First-principles data

crystal & theory & remark & activation energy relative to the separately adsorbed reactants [eV] \\
\hline
the reaction MoCp2Cl2* + H* → MoCp2Cl* + HCl* on Mo(110) & optB88-vdW//rev-vdW-DF2 & the same calculation in rev-vdW-DF2 missed its lab check; the barrier may be far too high, as the path may not begin at the reactant's lowest pose; probably too high; only an estimate, as no saddle converged & 3.24 \\
NbI* + H* → Nb* + HI* on an Si-terminated NbSi$_2$(10$\bar{1}$2) slab & rev-vdW-DF2 & this method missed its lab check & 2.51 \\
elementary step BF(ads) + H(ads) → HF(ads) + B(ads) on Ir(211) & rev-vdW-DF2 & this method missed its lab check & 1.95 \\
Langmuir–Hinshelwood reaction Si$_3$H$_8$* + Cl* → SiH$_3$SiH$_2$SiH$_2$* + HCl* on the Si termination of PtSi(011) (axis convention b < a < c) & optB88-vdW//rev-vdW-DF2 & the same calculation in rev-vdW-DF2 missed its lab check & 1.44 \\
reaction Rh(CH2CHCHCH2)(Cp)* + O* → Rh(CH2CHCHCH)(Cp)* + OH* on Rh(111) & rev-vdW-DF2 & this method missed its lab check & 1.52 \\
CHCHCHCHCH + O → CHCHCHCHC + OH reaction with all species adsorbed on Ru(0001) & RPBE//rev-vdW-DF2 & - & 1.37 \\
CH$_3$CH + O → CH$_2$CH + OH reaction with all species adsorbed on Ni(111) & optB88-vdW//rev-vdW-DF2 & the same calculation in rev-vdW-DF2 missed its lab check & 1.32 \\
C$_2$H$_4$ + O → CH$_2$CH + OH reaction with all species adsorbed on Cu(111) & RPBE//rev-vdW-DF2 & - & 1.09 \\
the reaction SiN(CH3)2* + H* → HN(CH3)2* + Si* on Si/Ti-terminated C54-TiSi2(131) (axes a < b < c) & r²SCAN+rVV10//rev-vdW-DF2 & the same calculation in rev-vdW-DF2 missed its lab check & 1.19 \\
*WBr5 + *SiH3 → *WBr4 + *SiH3Br on Si-terminated tetragonal-phase WSi2(112) & optB88-vdW//rev-vdW-DF2 & the same calculation in rev-vdW-DF2 missed its lab check; further bonds break past the saddle; the top lies below the separated reactants or products & 0.27 \\
the reaction ZrCp2* + H* → Zr(Cp)* + CpH* on Si-terminated ZrSi2(021) (axes c < a < b) & r²SCAN+rVV10//rev-vdW-DF2 & the same calculation in rev-vdW-DF2 missed its lab check; the path may rise further; only an estimate, as no saddle converged & 2.04 \\
reaction RuCl* + H* → Ru* + HCl* on Ru/Si-terminated CsCl-type RuSi(110) & optB88-vdW//rev-vdW-DF2 & the same calculation in rev-vdW-DF2 missed its lab check; the top lies below the separated reactants or products & 1.54 \\
the reaction CH2C(O)CHC(CH2)O* + O* → CH2C(O)CHC(CH)O* + OH* on Co(0001) & optB88-vdW//rev-vdW-DF2 & the same calculation in rev-vdW-DF2 missed its lab check & 1.62 \\
surface reaction Ti(C$_2$H$_5$)F$_3$(ads) + H(ads) → TiF$_3$(ads) + C$_2$H$_6$(ads) on γ-TiAl(110), Al-terminated & r²SCAN+rVV10//rev-vdW-DF2 & the same calculation in rev-vdW-DF2 missed its lab check; a much lower path may exist; the slab's lower magnetic state isn't used & 1.33 \\
AlH$_3$I* + ScI$_2$* → AlH$_2$I* + ScHI$_2$* on Al$_3$Sc(111) (Al/Sc termination) & optB88-vdW//rev-vdW-DF2 & the same calculation in rev-vdW-DF2 missed its lab check; a pose with a barely broken bond is lower; the barrier may be too low, as DFT didn't follow the whole path; a lower minimum lies just before the saddle; the top lies below the separated reactants or products & -0.89 \\
the reaction MoNI2* + H* → MoNI* + HI* on Mo/N-terminated β-Mo2N(001) & optB88-vdW//rev-vdW-DF2 & the same calculation in rev-vdW-DF2 missed its lab check; only an estimate, as no saddle converged & 1.91 \\
CH$_3$N(C)CH$_2$ + O → CH$_3$N(C)CH + OH reaction with all species adsorbed on W(110) & r²SCAN+rVV10//rev-vdW-DF2 & the same calculation in rev-vdW-DF2 missed its lab check & 1.52 \\
reaction Al(CH$_3$)$_2$Cl* + TaI$_5$* → Al(CH$_3$)$_2$ClI* + TaI$_4$* on the Al-terminated Al$_3$Ta(110) surface & RPBE//rev-vdW-DF2 & close to its periodic image, so may depend on the cell's size; further bonds break past the saddle & 1.20 \\
reaction of IrCl* with H* to form Ir* and HCl* on Si-terminated IrSi(011) (cell with b < a < c) & rev-vdW-DF2 & this method missed its lab check; only an estimate, as no saddle converged & 1.65 \\
H$_2$O* + Cl* → HCl* + OH* on NiAl(110) (Al/Ni termination) & r²SCAN+rVV10//rev-vdW-DF2 & the same calculation in rev-vdW-DF2 missed its lab check; a lower minimum lies just before the saddle & 0.94 \\
reaction of adsorbed SiCH3 with adsorbed H to give adsorbed CH4 and adsorbed Si on the (111) surface of NiSi terminated by both Ni and Si & rev-vdW-DF2 & this method missed its lab check & 2.20 \\
the reaction SiH4* + I* → SiH3* + HI* on Si-terminated tetragonal MoSi2(112) & r²SCAN+rVV10//rev-vdW-DF2 & the same calculation in rev-vdW-DF2 missed its lab check & 1.14 \\
*Al(CH3)3 + *RhCl(PF3)2 → *Al(CH3)3Cl + *Rh(PF3)2 on the mixed Al/Rh-terminated RhAl(110) surface & rev-vdW-DF2 & this method missed its lab check; only an estimate, as no saddle converged & 0.13 \\